DFT results

formula, space group, system, functional, remark, result
Cd2TaN3, C2/m, -, PBEsol, -, "cell length a 5.607 angstrom; b-axis length 9.750 angstrom; c-axis length 5.765 angstrom; theoretical density 9.998 g cm⁻³; ⟨dNN⟩ 2.173 angstrom; ∠(a, c) of the conventional cell 109.3 deg"
Ca3PtGa3Sn2(10-10) slab, P-62m, 12.5 Å film, v2-sregTM, -, electron work function 3.3 eV
La4ZnAl2, R-3m, -, PET-OMAD-S (machine-learned potential), without LO-TO splitting, maximum zone-center phonon frequency (no LO-TO splitting) 241 cm^-1
ordered Zr0.5Ti0.5Se2, P2/m, -, HSE12s, -, DOS within ~0.4 eV of EF 0.041 states/eV per atom
WC-type zirconium monotelluride, -, "chlorine incorporated on the tellurium sublattice, 1 in 18", SOGGA11, doubtful: it includes the strain energy of another functional's geometry, energy of substitution 2.0 eV
Ge3Si4, R-3m, "neutral silicon vacancy (site 4 of 4), 42-atom cell, Si-rich", SOGGA11, doubtful: it includes the strain energy of another functional's geometry, formation enthalpy 2.2 eV
MoMn2Al, -, "(110) film, about 8 Å thick, with In for the outermost Al", r2SCAN, doubtful, calculated bandgap energy 0.0 eV
ordered In0.5Al0.5B2N3, P3m1, -, HSEsol, -, calculated largest energy gap near the Fermi level 1.130 eV; calculated highest occupied to lowest unoccupied eigenvalue gap 1.130 eV
lead(IV) oxide, Pnma, "hydrogen incorporated on the oxygen sublattice (4-fold site), 1 in 16", HSE06, -, DOS within ~0.4 eV of EF 0.058 states/eV per atom
ordered Ga0.5Al0.5As0.5Sb0.5, Pmc21, -, HSE06, -, calculated bandgap energy 0.9 eV
Pd5AgSe, P4/mmm, "Pt substituting for Pd (12-fold site), 1 in 20", r2SCAN+rVV10, -, energy of substitution 0.1 eV
CaMg4Rh, Pmma, "neutral oxygen interstitial defect, 48-atom cell, from the pure elements", PBEsol, -, formation enthalpy -4.6 eV